Calculated properties

HSEsol predicts that CaMn2P2 [P-3m1] (remark: doubtful: it relaxed to a cell whose proportions differ from the given one's by over 8%) has a calculated energy band gap of 0.00 eV.